Al3Pt (#194) by HSE03 (remark: doubtful) → electronic DOS in a window of about ±0.2 eV centered on the Fermi energy 0.327 states/eV per atom
KAuO2 (Cmcm) by optB86b-vdW → calculated Eg^dir 1.825 eV